Computed values

According to DFT-r2SCAN, aluminum sulfide (space group I4₁md, No. 109) has an electron band mass of 0.43 m_e.
According to DFT-r2SCAN, Ta3W2Mo (space group Cmmm) has a formation energy from the elements of -0.13 eV per atom.
According to PET-MAD-S 1.6 (machine-learned potential), Hf₂Rh₃ (space group I4/mmm, No. 139) has a formation energy from the elements of -0.86 eV per atom.
At the GW (G0W0@HSE06) level, LaHBrI (space group P3̄m1, No. 164) (in the unit cell of YHBrI) shows a theoretical E_g (direct) of 4.905 eV.